PBEsol+DMFT run on CuNi₂Pd [P2/m] finished: computed energy gap = 0.00 eV